Computed values

With HSEsol, we obtain for TiV4Mo (No. 216) a computed band gap of 0.00 eV.

Calculations on cotunnite HfO2 (Pnma) (+2% uniaxial strain along [010]) with r2SCAN yield an onset of strong absorption (10 per μm) of 5.641 eV, a reflectance at 589 nm of 15.79 %, a refractive index at 589 nm of 2.319, an extinction coefficient at 589 nm of 0.000, a refractive index at 193 nm of 3.295 and an extinction coefficient at 193 nm of 0.624. As measured, unstrained HfO2 (phase not stated) has a refractive index of 1.95 (infrared).